Calculated properties

Task: estimate the r²SCAN+rVV10//rev-vdW-DF2 result for the reaction Rh(acac)(cod)(g) + 67/4 O2(g) → Rh(s) + 13 CO2(g) + 19/2 H2O(g) (acac: acetylacetonate, cod: 1,5-cyclooctadiene) (remark: this method missed its lab check, putting depositions too far uphill).
Answer: reaction energy (electronic) -68.15 eV, reaction Gibbs energy at 200 °C with all gaseous species at partial pressures of 1 bar -70.98 eV, reaction Gibbs energy at 300 °C with all gaseous species at partial pressures of 1 bar -71.63 eV and reaction Gibbs energy at 400 °C with all gaseous species at partial pressures of 1 bar -72.29 eV

Q: What does optB88-vdW//rev-vdW-DF2 give for the reaction MoCp2Cl2(g) + 5/4 NH3(g) → Mo(s) + 7/4 CpH(g) + 5/4 HCN(g) + 2 HCl(g) (remark: this method missed its lab check, putting depositions too far uphill)?
A: The reaction energy (electronic) is 3.71 eV, the reaction Gibbs energy at 200 °C with all gaseous species at partial pressures of 1 bar is 1.18 eV, the reaction Gibbs energy at 300 °C with all gaseous species at partial pressures of 1 bar is 0.73 eV and the reaction Gibbs energy at 400 °C with all gaseous species at partial pressures of 1 bar is 0.29 eV.

Task: estimate the RPBE//rev-vdW-DF2 result for the overall reaction Mo(PF3)6(g) + 8/3 SiH3Cl(g) -> MoSi2(s) + 2/3 SiCl4(g) + 6 PF3(g) + 4 H2(g) (remark: this method missed its lab check, putting depositions too far uphill).
Answer: reaction energy (electronic) 0.43 eV, reaction Gibbs energy at 200 °C with all gaseous species at partial pressures of 1 bar -4.86 eV, reaction Gibbs energy at 300 °C with all gaseous species at partial pressures of 1 bar -5.84 eV and reaction Gibbs energy at 400 °C with all gaseous species at partial pressures of 1 bar -6.82 eV

Q: What does rev-vdW-DF2 give for the deposition of Mo5Si3(s) from 5 Mo(C6H6)2(g) and 3/2 Si2H6(g) with release of 10 C6H6(g) and 9/2 H2(g) (remark: this method missed its lab check, putting depositions too far uphill)?
A: The reaction energy (electronic) is -11.18 eV, the reaction Gibbs energy at 200 °C with all gaseous species at partial pressures of 1 bar is -16.50 eV, the reaction Gibbs energy at 300 °C with all gaseous species at partial pressures of 1 bar is -17.57 eV and the reaction Gibbs energy at 400 °C with all gaseous species at partial pressures of 1 bar is -18.64 eV.

Task: estimate the optB88-vdW//rev-vdW-DF2 result for the reaction Ru(acac)2(CO)2(g) + 11 CH3CH2OH(g) → Ru(s) + 11 CH3CHO(g) + 6 C2H4(g) + 6 H2O(g) (acac: acetylacetonate) (remark: this method missed its lab check, putting depositions too far uphill).
Answer: reaction energy (electronic) 9.35 eV, reaction Gibbs energy at 200 °C with all gaseous species at partial pressures of 1 bar -0.60 eV, reaction Gibbs energy at 300 °C with all gaseous species at partial pressures of 1 bar -2.37 eV and reaction Gibbs energy at 400 °C with all gaseous species at partial pressures of 1 bar -4.12 eV

Q: What does r²SCAN+rVV10//rev-vdW-DF2 give for the reaction Sc(acac)3(g) + SiCl4(g) → ScSi(s) + 9/2 C2H2(g) + 6 CO(g) + 4 H2(g) + 4 HCl(g) (acac: acetylacetonate) (remark: this method missed its lab check, putting depositions too far uphill)?
A: The reaction energy (electronic) is 30.01 eV, the reaction Gibbs energy at 200 °C with all gaseous species at partial pressures of 1 bar is 16.21 eV, the reaction Gibbs energy at 300 °C with all gaseous species at partial pressures of 1 bar is 13.78 eV and the reaction Gibbs energy at 400 °C with all gaseous species at partial pressures of 1 bar is 11.33 eV.

Q: What does rev-vdW-DF2 give for the reaction 3 MoBr4(g) + SiHCl3(g) + 11/2 H2(g) → Mo3Si(s) + 3/2 Br2(g) + 9 HBr(g) + 3 HCl(g) (remark: this method missed its lab check, putting depositions too far uphill)?
A: The reaction energy (electronic) is 4.77 eV, the reaction Gibbs energy at 200 °C with all gaseous species at partial pressures of 1 bar is 2.30 eV, the reaction Gibbs energy at 300 °C with all gaseous species at partial pressures of 1 bar is 1.81 eV and the reaction Gibbs energy at 400 °C with all gaseous species at partial pressures of 1 bar is 1.34 eV.

Q: What does RPBE//rev-vdW-DF2 give for the reaction Cu(P(CH3)3)(acac)(g) + 2.806 Al(CH3)3(g) → CuAl2(s) + 0.8056 Al(acac)(CH3)2(g) + P(CH3)3(g) + 0.4861 CH2CCHCCH(g) + 7/18 CO(g) + 119/24 CH4(g) (acac: acetylacetonate) (remark: this method missed its lab check, putting depositions too far uphill)?
A: The reaction energy (electronic) is -2.35 eV, the reaction Gibbs energy at 200 °C with all gaseous species at partial pressures of 1 bar is -4.06 eV, the reaction Gibbs energy at 300 °C with all gaseous species at partial pressures of 1 bar is -4.40 eV and the reaction Gibbs energy at 400 °C with all gaseous species at partial pressures of 1 bar is -4.73 eV.

Q: What does rev-vdW-DF2 give for the reaction Pt(MeCp)(CH3)3(g) + 4 chd(g) → Pt(s) + MeCpH(g) + 4 C6H6(g) + 2 H2(g) + 3 CH4(g) (MeCpH: 1-methylcyclopentadiene, chd: 1,3-cyclohexadiene) (remark: this method missed its lab check, putting depositions too far uphill)?
A: The reaction energy (electronic) is -4.07 eV, the reaction Gibbs energy at 200 °C with all gaseous species at partial pressures of 1 bar is -7.43 eV, the reaction Gibbs energy at 300 °C with all gaseous species at partial pressures of 1 bar is -8.00 eV and the reaction Gibbs energy at 400 °C with all gaseous species at partial pressures of 1 bar is -8.58 eV.

Task: estimate the r²SCAN+rVV10//rev-vdW-DF2 result for the reaction Ni(Me-amd)2(g) + 2 Al(CH3)3(g) → Ni(s) + 2 Al(Me-amd)(CH3)2(g) + C2H6(g) (Me-amd: N,N'-dimethylacetamidinate) (remark: this method missed its lab check, putting depositions too far uphill).
Answer: reaction energy (electronic) -4.74 eV, reaction Gibbs energy at 200 °C with all gaseous species at partial pressures of 1 bar -4.32 eV, reaction Gibbs energy at 300 °C with all gaseous species at partial pressures of 1 bar -4.27 eV and reaction Gibbs energy at 400 °C with all gaseous species at partial pressures of 1 bar -4.20 eV

Q: What does RPBE//rev-vdW-DF2 give for the reaction ZrCpCl3(g) + 2 SiH4(g) → ZrSi2(s) + CpH(g) + 2 H2(g) + 3 HCl(g) (remark: this method missed its lab check, putting depositions too far uphill)?
A: The reaction energy (electronic) is 3.39 eV, the reaction Gibbs energy at 200 °C with all gaseous species at partial pressures of 1 bar is 1.67 eV, the reaction Gibbs energy at 300 °C with all gaseous species at partial pressures of 1 bar is 1.33 eV and the reaction Gibbs energy at 400 °C with all gaseous species at partial pressures of 1 bar is 0.99 eV.

Task: estimate the RPBE//rev-vdW-DF2 result for the reaction WO2Cl2(g) + 3/11 chd(g) → W(s) + 3/11 CO2(g) + 15/11 CO(g) + 2 HCl(g) + 1/11 H2O(g) (chd: 1,3-cyclohexadiene) (remark: this method missed its lab check, putting depositions too far uphill).
Answer: reaction energy (electronic) 3.27 eV, reaction Gibbs energy at 200 °C with all gaseous species at partial pressures of 1 bar 1.40 eV, reaction Gibbs energy at 300 °C with all gaseous species at partial pressures of 1 bar 1.06 eV and reaction Gibbs energy at 400 °C with all gaseous species at partial pressures of 1 bar 0.72 eV